First-principles data

According to PBE, Cl substituting for S in Al2CS [R3m] (1 in 7) has a lattice parameter a of 3.450 angstrom, a cell parameter along the c axis of 18.41 angstrom, an avg. dopant–NN distance (4 neighbors) of 2.555 angstrom and a change in cell volume per atom of 0.446 %.
According to r2SCAN, trigonal Ge₂Si [P3m1] has a lattice parameter a of 3.950 angstrom and a cell parameter along the c axis of 9.667 angstrom.
Measurements on Nb2O5 (phase not stated) find a density of 4.55 g/cm³. At the PBEsol level, Nb2O5 [Pmmn] shows a lattice parameter a of 3.817 angstrom, a lattice parameter b of 12.90 angstrom, a cell parameter along the c axis of 3.943 angstrom, a density ρ of 4.547 g/cc, a mean nearest-neighbour (NN) spacing of 1.862 angstrom and a closest atom–atom distance of 1.791 angstrom.
According to PBE, Ta substituting for Hf in HfSi2 [Fddd] (1 in 12) has a lattice parameter a of 5.039 angstrom, a lattice parameter b of 8.596 angstrom, a cell parameter along the c axis of 8.889 angstrom, an avg. dopant–NN distance (14 neighbors) of 2.938 angstrom and a change in cell volume per atom of -0.910 %.
As measured, Bi2Se2Te (R-3m) has a = 4.183, c = 29.137 Å (tetradymite-type) and a density of 7.94 g/cm³ (tetradymite structure, from X-ray cell). At the PBE+D3(BJ) level, skippenite (Bi₂Se₂Te) shows a lattice parameter a of 4.234 angstrom, a cell parameter along the c axis of 28.91 angstrom, a density ρ of 7.808 g/cc, a mean nearest-neighbour (NN) spacing of 2.949 angstrom and an average interlayer spacing of 9.638 angstrom.
At the r2SCAN level, orthorhombic Al₂ZrO₅ [Cmcm] shows a lattice parameter a of 3.632 angstrom, a lattice parameter b of 9.538 angstrom, a cell parameter along the c axis of 10.29 angstrom, a density ρ of 4.196 g/cc, a mean nearest-neighbour (NN) spacing of 1.883 angstrom and a mean separation ⟨d⟩ between zirconium and its 6 closest neighbors of 2.098 angstrom.
Experimentally, ZnSiO3 (amorphous) has a density of 3.86 g/cm³ (glass). According to PBEsol, monoclinic zinc metasilicate [C2/m] has a lattice parameter a of 12.19 angstrom, a lattice parameter b of 2.818 angstrom, a cell parameter along the c axis of 5.723 angstrom, a density ρ of 4.958 g/cc, a mean nearest-neighbour (NN) spacing of 1.764 angstrom and an angle between the a and c axes of the conventional cell of 105.4 °.
According to PBE, orthorhombic Ge₃Si₃N₈ [Imm2] has a lattice parameter a of 5.680 angstrom, a lattice parameter b of 5.705 angstrom and a cell parameter along the c axis of 8.053 angstrom.